Simulation summary

1. CsRbCdZn$_2$O$_4$ [Cm, no. 8]: DFT-LDA (remark: doubtful: it includes the strain energy of another functional's geometry) energy of mixing from Rb2CdZn2O4 and Cs2CdZn2O4 in the C2/m structure 3.966 meV/atom